| Formula | Space group | Functional | Result |
|---|---|---|---|
| AgIBr | P1̄, #2 | DFT (LDA) | atomic volume 28 Å^3/atom |
| Th₅CuPO₉ | P3̄m1, #164 | DFT (r2SCAN) | atomic volume 15 Å^3/atom |
| KIO₃ | P1, #1 | DFT (r2SCAN) | maximum electromechanical coupling coefficient k_t² 22.1 %; maximum longitudinal piezoelectric strain coefficient 22.9 pC/N; e_33,max 0.93 C/m²; maximum effective transverse piezoelectric coefficient e31,f 0.33 C/m²; highest longitudinal piezoelectric g constant 249.6 mV m/N; maximum energy harvesting figure of merit e31,f²/ε 1.2 GPa |
| Li4PCl | I41/amd | DFT (r2SCAN) | total magnetic moment per atom 0.0 μ_B/atom |
| RhLaP | P6₃/mmc, #194 | DFT-PBE | total magnetic moment per atom 0.0 μ_B/atom |
| Tc₂NbGe | Cmcm, #63 | DFT (r2SCAN) | atomic volume 15 Å^3/atom |
| Rh₃ScH₃ | R3m, #160 | DFT (r2SCAN) | atomic volume 10 Å^3/atom |
| PtTcHfSc | F4̄3m, #216 | DFT (r2SCAN) | atomic volume 17 Å^3/atom |
| InRh₂Sc | P4/mmm, #123 | DFT (r2SCAN) | 300 K resistivity of 8-nm-wide square nanowires calculated with the r²SCAN functional 24.7 μΩ·cm |
| Sc₃ErO₆ | I2₁2₁2₁, #24 | DFT (r2SCAN) | atomic volume 12 Å^3/atom |
| VUNaO₆ | Cmcm, #63 | r²SCAN+rVV10 | ΔE_f -2.8 eV/atom |
| H2Si2O | Pmmn | r²SCAN+rVV10 | total magnetic moment per atom 0.0 μ_B/atom |
| CuMgSmAs₂ | P3m1, #156 | DFT (r2SCAN) | atomic volume 21 Å^3/atom |
| cubic perovskite MgKF₃ | - | r²SCAN+rVV10 | ΔE_f -3.6 eV/atom |
| SnPdNb₆ | Pm3̄, #200 | DFT (LDA) | mass density 9.48 g/cc; DOS(E_F) 1.49 per eV per atom |
| Y₅Ge₃ | P6₃/mcm, #193 | PET-OMAD, Reuss's bound at 300 K, on a structure that the potential relaxed and DFT didn't | Reuss bulk modulus at 300 K from a machine-learning interatomic potential 66.5 GPa |
| CdCs₇BC₅₇ | Pm, #6 | DFT (r2SCAN) | total magnetic moment per atom 0.0 μ_B/atom |
| RhCaP | Pnma, #62 | DFT (r2SCAN) | smallest principal plasma frequency 1.88 eV; max. eigenvalue of the ω_p tensor 3.67 eV; rms electron velocity at the Fermi level 3.88 10⁵ m/s; ρλ 20.7 10⁻¹⁶ Ω m²; resistivity times electron mean free path along the axis where the product is smallest 14.1 10⁻¹⁶ Ω m²; ρλ along the worst axis 42.3 10⁻¹⁶ Ω m² |
| Rb2LiVO4 | Cmc21 | r²SCAN+rVV10 | ΔE_f -2.5 eV/atom |
| NaBa4Sb3O | I4/mcm | r²SCAN+rVV10 | mass density 5.09 g/cc; decomposition energy ΔE_d (compound minus competing phases) -17 meV/atom; E_coh per atom 3.93 eV/atom |
| Ca3NiGa2Ge3 | P-62m | DFT-PBE | total magnetic moment per atom 0.0 μ_B/atom |
| GaAl | Cmcm | DFT (r2SCAN) | total magnetic moment per atom 0.0 μ_B/atom |
| BaNaC₈ | P3m1, #156 | r²SCAN+rVV10 | total magnetic moment per atom 0.0 μ_B/atom |
| Nb₂NF₇ | C2/m, #12 | r²SCAN+D4 | mass density 3.59 g/cc; decomposition energy ΔE_d (compound minus competing phases) 19 meV/atom |